First-principles data

| formula | symmetry | system | functional | result | experiment |
|---|---|---|---|---|---|
| rutile-type cobalt(II) fluoride | - | - | PBEsol | a-axis lattice constant 4.652 angstrom | a = 4.7, c = 3.19 Å (rutile) |
| Ge3Si13 | Cm | - | PBE | a-axis lattice constant 25.55 angstrom; length of lattice vector b 3.903 angstrom; c 6.761 angstrom | - |
| Ti₂NbAl₉ | C2/m, no. 12 | Hg at the Al position (site 1 of 4), site fraction 1/18 | r²SCAN | a-axis lattice constant 13.89 angstrom; length of lattice vector b 5.439 angstrom; c 5.099 angstrom; doped-site bond distance d_avg, averaged over the 12 nearest neighbours 2.875 angstrom; change in average atomic volume 1.943 % | - |
| MoCoGe | P31m | As substituting for Ge (next to 3 Co and 6 Mo), 1 in 9 | PBE | a-axis lattice constant 6.068 angstrom; c 3.843 angstrom; doped-site bond distance d_avg, averaged over the 9 nearest neighbours 2.536 angstrom; change in average atomic volume -0.121 % | - |
| Ag₂MgC₂O₆ | P1̄, no. 2 | - | PBEsol | a-axis lattice constant 4.952 angstrom; length of lattice vector b 4.952 angstrom; c 6.329 angstrom; density 4.986 g cm⁻³; ⟨d_NN⟩ 1.559 angstrom; average distance from Ag to its 3 nearest neighbors 2.360 angstrom | - |
| BiSbTe3 | P2/m | - | PBE+D3(BJ) | a-axis lattice constant 7.489 angstrom; length of lattice vector b 4.313 angstrom; c 10.43 angstrom; density 7.232 g cm⁻³; ⟨d_NN⟩ 3.042 angstrom; ∠(a, c) of the conventional cell 103.5 ° | - |
| InAlPSb | R3m | - | r²SCAN | a-axis lattice constant 4.277 angstrom; c 20.82 angstrom; density 4.449 g cm⁻³; ⟨d_NN⟩ 2.490 angstrom; shortest nearest-neighbor distance 2.359 angstrom | - |
| TaCo₂Cu | P3m1, no. 156 | - | PBEsol | a-axis lattice constant 2.654 angstrom; c 8.375 angstrom; density 11.78 g cm⁻³; ⟨d_NN⟩ 2.491 angstrom; shortest nearest-neighbor distance 2.394 angstrom | - |
| η-AuSn₄ | Ccce, no. 68 | Pt at the Au position, Pt doping level: 25% | PBEsol | a-axis lattice constant 6.551 angstrom; length of lattice vector b 11.58 angstrom; c 6.464 angstrom; doped-site bond distance d_avg, averaged over the 8 nearest neighbours 2.796 angstrom; change in average atomic volume -1.252 % | - |
| TiAl4 | Immm | - | PBE | a-axis lattice constant 3.001 angstrom; length of lattice vector b 3.906 angstrom; c 14.05 angstrom | - |
| TiCo2Mn | Fm-3m | - | LDA | a-axis lattice constant 5.677 angstrom | - |
| SrAg₂ | Imma, no. 74 | Hf at the Sr position, site fraction 1/8 | r²SCAN | a-axis lattice constant 4.832 angstrom; length of lattice vector b 7.646 angstrom; c 8.059 angstrom; doped-site bond distance d_avg, averaged over the 16 nearest neighbours 3.440 angstrom; change in average atomic volume -2.966 % | - |